Computed values

Within r2SCAN, tetragonal double perovskite Ba2YTaO6 is found to have a net spin moment of 0.00 μB per atom.